Task: estimate the DFT-r2SCAN result for the (110) face of CoNiGeSi in Pmm2, no. 25 (8.9 Å thick).
Answer: density of states within about 0.2 eV of the Fermi level 0.566 states/eV per atom